Simulation summary

formula, space group, experiment, theory, remark, result
Sc₄Ni₃Cu, No. 123, -, r2SCAN, -, intensity reflection coefficient at 450 nm 34 %; intensity reflection coefficient at 550 nm 31 %; intensity reflection coefficient at 633 nm 38 %; intensity reflection coefficient at 650 nm 41 %
RbPbPaS4, Imma, -, r²SCAN+rVV10, -, "m*h,b 0.49 m_0; hole effective mass along the c axis 0.81 m_0; hole effective mass along the a axis 0.88 m_0"
Cs₂CoBr₄, No. 11, -, r²SCAN+U+rVV10, -, "m*h,b 2.6 m_0; valence-band hole effective mass at an angle of 11° to a 12 m_0; hole effective mass at 11° from the normal to the ab plane 19 m_0"
SrPtN, No. 123, -, r2SCAN, -, Sr 4d partial density of states at the Fermi level per eV per Sr atom 0.19; Pt 5d partial density of states at the Fermi level per eV per Pt atom 0.34; N 2p partial density of states at the Fermi level per eV per N atom 0.32
Zr3Ti3CoAs2, P-62m, -, r2SCAN, -, electric field gradient Vzz at Zr -4.67 ×10²¹ V/m²; EFG asymmetry parameter η at the Zr site 0.74; unsigned quadrupole coupling constant (QCC) of Zr 19.9 MHz; frequency of the uppermost Zr NQR line 5.50 MHz; electric field gradient Vzz at Ti -1.82 ×10²¹ V/m²; EFG asymmetry parameter η at the Ti site 0.87
MnFe₂GeH, No. 123, -, r2SCAN, -, magnetization M 1.57 μ_B/atom
CaSn₂P₂, No. 166, -, r²SCAN+rVV10, -, bulk resistivity times mean free path along the axis where the product is largest 218 ×10⁻¹⁶ Ω m²
TaW₂Mo, No. 71, -, r2SCAN, -, intensity reflection coefficient at 450 nm 52 %; intensity reflection coefficient at 550 nm 54 %; intensity reflection coefficient at 633 nm 57 %; intensity reflection coefficient at 650 nm 58 %
Pt₅In₂S₆, No. 14, -, r2SCAN, -, electron band mass 0.75 m_0
Tb₆IrI₁₀, No. 2, -, r²SCAN+rVV10, -, shear elastic modulus 14.5 GPa; elastic modulus 35.6 GPa; ν 0.23; mass density 6.41 g cm⁻³; bulk modulus of elasticity 21.4 GPa; universal anisotropy index (5G_V/GR + KV/KR − 6) 0.47
KCoTiSe3, P21/m, -, r2SCAN, -, avg. spin mag. moment per Co (own + induced) 1.77 Bohr magnetons
Ca₃CoMnO₆, No. 15, -, r²SCAN+U, -, unsigned quadrupole coupling constant (QCC) of Mn 5.25 MHz; frequency of the uppermost Mn NQR line 1.39 MHz
Dy5NiPb3, P63/mcm, -, r2SCAN, -, bulk resistivity times mean free path along the axis where the product is largest 37.7 ×10⁻¹⁶ Ω m²
C₁₉H₁₉NS, No. 4, -, r²SCAN+rVV10, -, electron effective mass along [100] 2.3 m_0; effective electron mass along c* 26 m_0
La₂Cu₄AlSn₃, No. 115, -, r2SCAN, -, heat of formation -0.51 eV/atom
Nd(SeO₃)Cl, No. 62, -, r2SCAN, -, nearest-neighbour bond length d(Se–O) 1.67 Å; nearest-neighbour bond length d(Nd–O) 2.39 Å; nearest-neighbour bond length d(Nd–Cl) 2.80 Å
Mn₃Pd₅, No. 123, -, r2SCAN, -, d ln M/d ln V 0.39; bulk modulus of elasticity 149 GPa
Zr₅Ru₄Al, No. 123, -, r2SCAN, -, average interband ε₂ between 800 and 2500 nm 48
Y3Zn3Al, C2/m, -, r2SCAN, -, electron occupation of the 4d subshell per yttrium atom 2.3; EF-referenced center of mass of the occupied Y 4d partial DOS -1.54 eV; electron occupation of the 3d subshell per zinc atom 9.9; EF-referenced center of mass of the occupied Zn 3d partial DOS -7.26 eV; electron occupation of the 3p subshell per aluminum atom 3.0; EF-referenced center of mass of the occupied Al 3p partial DOS -2.28 eV
Ba₂Ir₃O₈, No. 12, -, r2SCAN, -, C44 40.3 GPa; C55 49.6 GPa; C66 11.5 GPa; C15 -2.4 GPa; C25 -7.1 GPa; C35 -15.4 GPa
FrCu₂Cl₃, No. 63, -, r²SCAN+rVV10, -, electron density-of-states effective mass 0.38 m_0; Nc at 300 K 5.9e+18 per cm³; CB1–CB2 separation 2.07 eV; mh 6.1 m_0; mh* (DOS) 4.8 m_0; Nv at 300 K 2.7e+20 per cm³
Na2Ag2NpTe4, C2/m, -, r²SCAN+rVV10, -, electron occupation of the 4d subshell per silver atom 9.9; VBM-referenced center of mass of the occupied Ag 4d partial DOS -4.33 eV; electron occupation of the 6d subshell per neptunium atom 2.4; electron occupation of the 5f subshell per neptunium atom 4.1; VBM-referenced center of mass of the occupied Np 5f partial DOS -1.30 eV; electron occupation of the 5s subshell per tellurium atom 1.8
Nb₃Ge, No. 86, "Nb3Ge (Pm-3n): longitudinal speed of sound = 5.78 km/s (300 K), transverse speed of sound = 2.9 km/s (300 K); Nb3Ge (amorphous): Debye temperature = 220 K (approximate value)", r2SCAN, "metallic, and in good metals electrons carry most of the heat", Pugh's ratio B/G 2.67; speed of longitudinal sound waves 5.77 km s⁻¹; S-wave velocity VS 2.88 km s⁻¹; vm 3.24 km s⁻¹; θD 371 K; lower limit of lattice thermal conductivity 0.95 W/(m K)
In5GaI6, C2/m, -, r²SCAN+rVV10, -, formation energy relative to the convex hull 78 meV per atom; E_coh 2.51 eV/atom; mass density 4.91 g cm⁻³; ΔEf with SOC -0.411 eV/atom